DFT results

* ThY₃Zn₄ in Im3̄m: DFT-r2SCAN largest local moment 0.17 Bohr magnetons, magnetization 0.00 T, abs(P(E_F)) 0.0 %, energy gain of the FM state over the most stable alternative spin configuration -16.2 meV per magnetic atom
* Ba₂PtRh₃ in R3̄m: r2SCAN+rVV10 (remark: the magnetic order is undecided) largest local moment 0.19 Bohr magnetons, magnetization 0.05 T, abs(P(E_F)) 38 %, energy gain of the FM state over the most stable alternative spin configuration 1.3 meV per magnetic atom
* millerite (nickel monosulfide): DFT-r2SCAN largest local moment 0.57 Bohr magnetons, magnetization 0.00 T, abs(P(E_F)) 0.0 %, energy gain of the FM state over the most stable alternative spin configuration -5 meV per magnetic atom; vs measured: NiS (B8, P63/mmc): ordered moment = 1.5 μB (for Ni, 0 K)
* AuCrS4 in P2/m: DFT-HSE06 largest local moment 2.83 Bohr magnetons, magnetization 0.00 T, energy gain of the FM state over the most stable alternative spin configuration -13 meV per magnetic atom
* ReO3 in P6/mmm: DFT-r2SCAN (remark: the magnetic order is undecided) largest local moment 0.18 Bohr magnetons, magnetization 0.09 T, abs(P(E_F)) 69 %, energy gain of the FM state over the most stable alternative spin configuration 0.0 meV per magnetic atom
* Cl₄HgMn in R3̄m: r2SCAN+U+rVV10 (remark: the magnetic order is undecided) largest local moment 4.53 Bohr magnetons, magnetization 0.40 T, energy gain of the FM state over the most stable alternative spin configuration 0.0 meV per magnetic atom
* AgH₃La in Pm3̄m: DFT-r2SCAN largest local moment 0.24 Bohr magnetons, magnetization 0.13 T, abs(P(E_F)) 23 %, energy gain of the FM state over the most stable alternative spin configuration 29 meV per magnetic atom
* CrN (chromium mononitride) in P6₃/mmc: DFT-r2SCAN largest local moment 2.19 Bohr magnetons, magnetization 0.00 T, energy gain of the FM state over the most stable alternative spin configuration -422 meV per magnetic atom; vs measured: CrN (phase not stated): ordered moment = 2.36 μB (for Cr, 4.2 K, low-temperature distorted phase, neutron diffraction)
* Th2C in Fd-3m: DFT-r2SCAN largest local moment 0.06 Bohr magnetons, magnetization 0.09 T, abs(P(E_F)) 21 %
* Li2MnWO6 in R3: DFT-r2SCAN (remark: the magnetic order is undecided) largest local moment 2.44 Bohr magnetons, magnetization 0.35 T, energy gain of the FM state over the most stable alternative spin configuration 0.2 meV per magnetic atom
* Rh3Pt7H2 in R-3m: DFT-r2SCAN (remark: the magnetic order is undecided) largest local moment 0.70 Bohr magnetons, magnetization 0.33 T, abs(P(E_F)) 10 %, energy gain of the FM state over the most stable alternative spin configuration 0.0 meV per magnetic atom
* RbCrSnSe4 in Pm: r2SCAN+rVV10 largest local moment 2.91 Bohr magnetons, magnetization 0.00 T, energy gain of the FM state over the most stable alternative spin configuration -22 meV per magnetic atom